G0W0@ωB97X-D3(BJ)//ωB97X-D3(BJ) gives gaseous AsHI (name: hydridoiodoarsenic) (remark: not checked against measurements) an IE of occupied level 7, numbered from the top with degenerate levels merged of 12.8 eV, an IE of occupied level 8, numbered from the top with degenerate levels merged of 18.6 eV, an IE of occupied level 9, numbered from the top with degenerate levels merged of 19.3 eV and an IE of occupied level 10, numbered from the top with degenerate levels merged of 22.1 eV.

G0W0@ωB97X-D3(BJ)//ωB97X-D3(BJ) gives gaseous IrOCl (name: chlorooxoiridium) (remark: not checked against measurements) an IE of occupied level 7, numbered from the top with degenerate levels merged of 26.0 eV and an IE of occupied level 8, numbered from the top with degenerate levels merged of 30.6 eV.

G0W0@ωB97X-D3(BJ)//ωB97X-D3(BJ) gives gaseous W(O)H2 (name: dihydridooxotungsten) (remark: not checked against measurements) an IE of occupied level 7, numbered from the top with degenerate levels merged of 13.9 eV, an IE of occupied level 8, numbered from the top with degenerate levels merged of 13.9 eV and an IE of occupied level 9, numbered from the top with degenerate levels merged of 28.8 eV.

G0W0@ωB97X-D3(BJ)//ωB97X-D3(BJ) gives gaseous Mo(dmae) (name: (2-dimethylaminoethoxo)molybdenum) (remark: not checked against measurements) an IE of occupied level 7, numbered from the top with degenerate levels merged of 10.1 eV, an IE of occupied level 8, numbered from the top with degenerate levels merged of 10.4 eV, an IE of occupied level 9, numbered from the top with degenerate levels merged of 10.6 eV, an IE of occupied level 10, numbered from the top with degenerate levels merged of 13.1 eV, an IE of occupied level 11, numbered from the top with degenerate levels merged of 13.3 eV and an IE of occupied level 12, numbered from the top with degenerate levels merged of 13.9 eV.

G0W0@ωB97X-D3(BJ)//ωB97X-D3(BJ) gives gaseous Cu(CO)2 (name: dicarbonylcopper) (remark: not checked against measurements) an IE of occupied level 7, numbered from the top with degenerate levels merged of 15.2 eV, an IE of occupied level 8, numbered from the top with degenerate levels merged of 15.3 eV, an IE of occupied level 9, numbered from the top with degenerate levels merged of 15.8 eV, an IE of occupied level 10, numbered from the top with degenerate levels merged of 15.8 eV, an IE of occupied level 11, numbered from the top with degenerate levels merged of 16.5 eV and an IE of occupied level 12, numbered from the top with degenerate levels merged of 18.9 eV.

G0W0@ωB97X-D3(BJ)//ωB97X-D3(BJ) predicts that gaseous PdCl2(PMe3) (name: dichloro(trimethylphosphine)palladium) (remark: not checked against measurements) has an IE of occupied level 7, numbered from the top with degenerate levels merged of 11.7 eV, an IE of occupied level 8, numbered from the top with degenerate levels merged of 12.1 eV, an IE of occupied level 9, numbered from the top with degenerate levels merged of 12.6 eV, an IE of occupied level 10, numbered from the top with degenerate levels merged of 13.0 eV, an IE of occupied level 11, numbered from the top with degenerate levels merged of 13.2 eV and an IE of occupied level 12, numbered from the top with degenerate levels merged of 13.4 eV.

G0W0@ωB97X-D3(BJ)//ωB97X-D3(BJ) gives gaseous Mo(NtBu)2Br (name: bromobis(tert-butylimido)molybdenum) (remark: not checked against measurements) an IE of occupied level 7, numbered from the top with degenerate levels merged of 10.7 eV, an IE of occupied level 8, numbered from the top with degenerate levels merged of 11.7 eV, an IE of occupied level 9, numbered from the top with degenerate levels merged of 12.0 eV, an IE of occupied level 10, numbered from the top with degenerate levels merged of 12.5 eV, an IE of occupied level 11, numbered from the top with degenerate levels merged of 13.0 eV and an IE of occupied level 12, numbered from the top with degenerate levels merged of 13.3 eV.

G0W0@ωB97X-D3(BJ)//ωB97X-D3(BJ) predicts that gaseous SiCl3(NCO) (name: trichloro(isocyanato)silane) has an IE of occupied level 7, numbered from the top with degenerate levels merged of 16.8 eV, an IE of occupied level 8, numbered from the top with degenerate levels merged of 16.9 eV and an IE of occupied level 9, numbered from the top with degenerate levels merged of 18.1 eV.

G0W0@ωB97X-D3(BJ)//ωB97X-D3(BJ) predicts that gaseous Hf(CH2tBu)Cl3 (name: trichloro(neopentyl)hafnium) (remark: not checked against measurements) has an IE of occupied level 7, numbered from the top with degenerate levels merged of 13.2 eV, an IE of occupied level 8, numbered from the top with degenerate levels merged of 13.2 eV, an IE of occupied level 9, numbered from the top with degenerate levels merged of 13.8 eV, an IE of occupied level 10, numbered from the top with degenerate levels merged of 14.1 eV, an IE of occupied level 11, numbered from the top with degenerate levels merged of 14.5 eV and an IE of occupied level 12, numbered from the top with degenerate levels merged of 15.5 eV.

G0W0@ωB97X-D3(BJ)//ωB97X-D3(BJ) predicts that gaseous tBuBr (name: tert-butyl bromide) has an IE of occupied level 7, numbered from the top with degenerate levels merged of 16.0 eV and an IE of occupied level 8, numbered from the top with degenerate levels merged of 18.4 eV.

G0W0@ωB97X-D3(BJ)//ωB97X-D3(BJ) gives gaseous Si(nPr)Cl3 (name: trichloro(propyl)silane) an IE of occupied level 7, numbered from the top with degenerate levels merged of 13.2 eV, an IE of occupied level 8, numbered from the top with degenerate levels merged of 14.0 eV, an IE of occupied level 9, numbered from the top with degenerate levels merged of 14.2 eV, an IE of occupied level 10, numbered from the top with degenerate levels merged of 14.8 eV, an IE of occupied level 11, numbered from the top with degenerate levels merged of 15.2 eV and an IE of occupied level 12, numbered from the top with degenerate levels merged of 16.5 eV.

G0W0@ωB97X-D3(BJ)//ωB97X-D3(BJ) predicts that gaseous SiEtCl (name: chloro(ethyl)silicon) has an IE of occupied level 7, numbered from the top with degenerate levels merged of 15.7 eV and an IE of occupied level 8, numbered from the top with degenerate levels merged of 16.3 eV.